Calculated properties

MnCrS4 (space group P2/m, no. 10) by r2SCAN+rVV10 => ρλ along the worst axis 38.7 ×10⁻¹⁶ Ω m², spin polarization of the current 57 %
NbNi2TeSe2 (space group P2_1/m, no. 11) by r2SCAN+rVV10 => ρλ along the worst axis 88.8 ×10⁻¹⁶ Ω m²
Mg2Pd2Au (space group C2/m, no. 12) by DFT (r2SCAN) => ρλ along the worst axis 12.3 ×10⁻¹⁶ Ω m²
Y3Ag3Al8 (space group Immm) by DFT (r2SCAN) => ρλ along the worst axis 42.5 ×10⁻¹⁶ Ω m²
Y3ScFe8 (space group R3m) by DFT (r2SCAN) => ρλ along the worst axis 17.1 ×10⁻¹⁶ Ω m², spin polarization of the current 56 %
Hf2PdZnGe2 (space group Pmc2_1, no. 26) by DFT (r2SCAN) => ρλ along the worst axis 22.7 ×10⁻¹⁶ Ω m²
Ba3Tm2ReO9 (space group P-3m1, no. 164) by DFT (r2SCAN) => ρλ along the worst axis 560 ×10⁻¹⁶ Ω m², spin polarization of the current 100 %
Co4Zn5 (space group I4/mmm, no. 139) by DFT (r2SCAN) => ρλ along the worst axis 11.7 ×10⁻¹⁶ Ω m², spin polarization of the current 85 %
Ni2Pt6Zn (space group P4_2/mnm, no. 136) by DFT (r2SCAN) => ρλ along the worst axis 11.8 ×10⁻¹⁶ Ω m², spin polarization of the current -13 %
ReCl6 (space group R-3, no. 148) by r2SCAN+rVV10 => ρλ along the worst axis 64.7 ×10⁻¹⁶ Ω m², spin polarization of the current 100 %
TaPd3Au (space group C2/m, no. 12) by DFT (r2SCAN) => ρλ along the worst axis 35.8 ×10⁻¹⁶ Ω m²
YMgPd4Zn2 (space group R-3m) by DFT (r2SCAN) => ρλ along the worst axis 16.7 ×10⁻¹⁶ Ω m²
La8CoIr2 (space group C2/m, no. 12) by DFT (r2SCAN) => ρλ along the worst axis 40.7 ×10⁻¹⁶ Ω m²
PdPtSe2 (space group P-4m2, no. 115) by DFT (r2SCAN) => ρλ along the worst axis 184 ×10⁻¹⁶ Ω m²
SrZnSi (space group P-6m2, no. 187) by DFT (r2SCAN) => ρλ along the worst axis 51.8 ×10⁻¹⁶ Ω m²
Sr3ZnGa2 (space group Cmmm) by DFT (r2SCAN) => ρλ along the worst axis 15.8 ×10⁻¹⁶ Ω m²